Computed values

At the transition-state theory on RPBE//r²SCAN+rVV10 level, the reaction SiH3(g) + H* → SiH4(g) (abstraction by a radical) at a surface Si atom on H-covered Si(001)-2×1 (2.36 nm² cell) (remark: r2SCAN+rVV10 missed its lab check on barriers; a barrierless path may exist) shows a log10(rate/s⁻¹) per free site from the gas at 1 Torr, 400 °C of 2.0, a log10(rate/s⁻¹) per free site from the gas at 1 Torr, 600 °C of 2.4, a log10(rate/s⁻¹) per free site from the gas at 1 Torr, 800 °C of 2.7 and a log10(rate/s⁻¹) per free site from the gas at 1 Torr, 1000 °C of 3.0.